First-principles data

At the GGA-PBEsol level, an O(S) center in TaPbS2 (P6_3/mmc, No. 194) (25% O-doped) shows a density of states within about 0.4 eV of the Fermi level of 0.311 states/eV per atom.